compound  symmetry  theory  specific surface energy [J m⁻²]
(010) Ac1 As1 Se4 Sr4 surface  P2<sub>1</sub>/m, no. 11  r²SCAN+rVV10  0.6